Relaxed structures from a DFT study of these cases:
- perovskite CaTiO3 with 1 Nd for Ca and 1 Al for Ti in 8 formula units; one quasi-random cell, stress-free
- perovskite NdAlO3; stress-free

They can include metastable forms, forms that only their symmetry keeps from distorting, and reference structures, such as a clean host or a free molecule. Many lattices were held, and may come from another functional. Learned potentials proposed many of the starting structures, and made any amorphous part.

A crystal, started in the perovskite structure (1 Al, 7 Ca, 1 Nd, 24 O and 7 Ti atoms), loosely relaxed in PBEsol with the lattice free:
40
Lattice="7.6072 0.0606 0.0024 0.0606 7.6126 -0.0021 0.0024 -0.0022 7.5876" pbc="T T T"
O 0.039 2.158 1.51
O 6.104 7.644 1.518
O 2.251 3.797 1.599
O 3.885 5.981 1.55
Ti 1.975 1.909 1.825
Ti 5.757 1.927 1.812
Al 1.997 5.685 1.828
Ti 5.758 5.702 1.823
O 0.091 5.426 2.135
O 1.725 7.576 2.064
O 3.854 1.617 2.175
O 5.483 3.826 2.174
O 6.146 1.698 3.736
O 1.655 2.151 3.739
Ca 3.697 3.639 3.708
Ca 7.5 3.728 3.709
O 2.293 5.538 3.724
O 5.593 6.139 3.732
Nd 7.645 7.438 3.7
Ca 3.701 7.46 3.693
O 3.845 1.584 5.292
O 5.445 3.84 5.283
O 0.076 5.398 5.305
O 1.666 7.6 5.4
Ti 1.996 1.89 5.636
Ti 2.013 5.677 5.647
Ti 5.773 5.673 5.637
Ti 5.79 1.907 5.662
O 2.308 3.785 5.88
O 3.899 6.046 5.923
O 6.144 7.65 5.944
O 0.038 2.216 5.965
O 2.203 1.566 7.524
O 5.331 2.165 7.529
O 5.998 5.336 7.518
O 1.678 5.845 7.535
Ca 0.228 0.11 7.551
Ca 4.018 0.106 7.556
Ca 0.291 3.924 7.576
Ca 3.937 4.024 7.567

A crystal, started in the perovskite structure (1 Al, 7 Ca, 1 Nd, 24 O and 7 Ti atoms), loosely relaxed in PBEsol with the lattice free:
40
Lattice="7.6122 0.0015 0.0587 0.0015 7.5869 -0.001 0.0587 -0.001 7.6092" pbc="T T T"
O 5.38 2.223 0.048
O 5.429 5.345 0.046
O 2.176 5.953 0.016
Ca 0.223 7.55 0.164
Ca 3.885 7.556 0.271
O 5.933 0.001 1.602
O 7.615 2.156 1.647
O 2.216 3.803 1.711
O 0.02 5.441 1.65
Ti 1.934 1.932 1.904
Ti 5.716 1.915 1.928
Al 1.925 5.682 1.91
Ti 5.712 5.686 1.944
O 1.631 7.57 2.102
O 3.817 1.626 2.247
O 3.814 5.945 2.199
O 5.54 3.784 2.339
Ca 3.628 3.846 3.659
Ca 7.558 3.837 3.664
O 1.566 2.149 3.814
O 1.636 5.43 3.808
O 6.017 1.556 3.859
O 5.992 6.007 3.868
Nd 0.19 7.559 3.941
Ca 4.016 7.571 3.92
O 3.829 2.246 5.408
O 2.189 7.583 5.355
O 6.163 3.778 5.541
O 3.842 5.318 5.461
Ti 1.99 1.917 5.732
Ti 1.977 5.673 5.745
Ti 5.77 1.926 5.764
Ti 5.734 5.71 5.786
O 7.635 1.5 6.048
O 7.64 6.051 6.024
O 5.322 7.571 5.985
O 1.666 3.778 6.066
Ca 3.706 3.82 7.48
O 2.281 1.608 7.609
Ca 7.499 3.834 7.602

A crystal, started in the perovskite structure (1 Al, 7 Ca, 1 Nd, 24 O and 7 Ti atoms), relaxed in PBEsol with the lattice free:
40
Lattice="7.5973 0.0005 -0.0534 0.0005 7.5887 -0.0009 -0.0534 -0.0009 7.6179" pbc="T T T"
Ca 7.449 7.572 0.091
Ca 3.63 7.557 0.186
O 7.585 2.168 1.476
O 5.346 3.796 1.57
O -0.002 5.448 1.605
O 1.665 7.586 1.622
Ti 5.68 5.679 1.831
Ti 1.903 1.922 1.86
Ti 5.693 1.928 1.857
Al 1.896 5.695 1.866
O 6.014 0.013 2.066
O 2.085 3.813 2.136
O 3.785 5.961 2.123
O 3.799 1.628 2.173
Ca 0.159 3.844 3.586
Ca 3.922 3.833 3.575
O 6.038 2.215 3.715
O 5.987 5.386 3.735
O 1.569 1.673 3.774
O 1.616 5.929 3.764
Ca 3.578 7.556 3.814
Nd 7.502 7.572 3.882
O 5.432 0.005 5.206
O 3.777 2.266 5.33
O 3.779 5.333 5.378
O 1.468 3.796 5.523
Ti 1.89 1.919 5.695
Ti 5.642 1.899 5.693
Ti 1.894 5.687 5.708
Ti 5.652 5.675 5.671
O 2.265 0.009 5.827
O -0.033 6.071 5.935
O -0.027 1.515 5.956
O 5.928 3.798 6.044
Ca 3.839 3.825 7.397
O 5.32 1.56 7.525
Ca 0.168 3.847 7.544
O 5.361 6.034 7.529
O 2.189 2.151 7.567
O 2.127 5.461 7.588

A crystal, started in the perovskite structure (1 Al, 7 Ca, 1 Nd, 24 O and 7 Ti atoms), relaxed in r2SCAN+rVV10 with the lattice free:
40
Lattice="7.605 0.0012 -0.0418 0.0012 7.6011 -0.0013 -0.0418 -0.0013 7.621" pbc="T T T"
Ca 7.473 7.583 0.097
Ca 3.64 7.569 0.176
O 7.595 2.157 1.495
O 5.372 3.802 1.575
O 0.005 5.473 1.619
O 1.677 7.595 1.649
Ti 5.686 5.69 1.835
Ti 1.911 1.928 1.861
Ti 5.699 1.931 1.857
Al 1.902 5.704 1.868
O 6.002 0.013 2.08
O 2.086 3.822 2.115
O 3.788 5.956 2.119
O 3.805 1.645 2.181
Ca 0.158 3.849 3.598
Ca 3.916 3.841 3.587
O 6.042 2.218 3.729
O 5.986 5.395 3.747
O 1.578 1.695 3.778
O 1.636 5.919 3.764
Ca 3.604 7.565 3.811
Nd 7.532 7.582 3.874
O 5.447 0.005 5.227
O 3.789 2.263 5.343
O 3.791 5.348 5.397
O 1.488 3.802 5.538
Ti 1.902 1.923 5.699
Ti 5.66 1.907 5.696
Ti 1.904 5.695 5.714
Ti 5.667 5.684 5.676
O 2.266 0.009 5.821
O -0.023 6.071 5.931
O -0.017 1.526 5.96
O 5.943 3.804 6.052
Ca 3.844 3.833 7.421
O 5.339 1.569 7.539
O 5.387 6.039 7.542
O 2.202 2.137 7.575
Ca 0.166 3.856 7.558
O 2.131 5.487 7.598

A crystal, started in the perovskite structure (1 Al, 7 Ca, 1 Nd, 24 O and 7 Ti atoms), relaxed in LDA with the lattice free:
40
Lattice="7.5272 0.001 -0.0573 0.001 7.5165 -0.001 -0.0573 -0.0011 7.5433" pbc="T T T"
Ca 7.367 7.5 0.089
Ca 3.589 7.486 0.187
O 7.512 2.154 1.458
O 5.281 3.76 1.548
O -0.002 5.391 1.586
O 1.64 7.512 1.605
Ti 1.888 1.906 1.838
Ti 5.632 1.908 1.81
Al 1.879 5.64 1.846
Ti 5.622 5.627 1.801
O 5.955 0.012 2.043
O 2.068 3.778 2.12
O 3.746 5.912 2.111
O 3.761 1.605 2.166
Ca 0.16 3.804 3.537
Ca 3.896 3.794 3.528
O 1.551 1.659 3.739
O 5.984 2.203 3.685
O 5.936 5.324 3.698
O 1.599 5.871 3.727
Ca 3.537 7.484 3.781
Nd 7.432 7.501 3.835
O 5.373 0.004 5.148
O 3.74 2.257 5.275
O 3.742 5.268 5.318
O 1.436 3.76 5.468
Ti 1.871 1.902 5.637
Ti 5.595 1.894 5.613
Ti 5.598 5.625 5.604
Ti 1.874 5.63 5.65
O 2.252 0.009 5.771
O -0.029 1.493 5.911
O -0.034 6.02 5.889
O 5.877 3.761 6.001
Ca 3.809 3.788 7.302
O 5.258 1.538 7.456
O 2.176 2.137 7.496
Ca 0.175 3.811 7.468
O 2.113 5.402 7.517
O 5.297 5.985 7.455
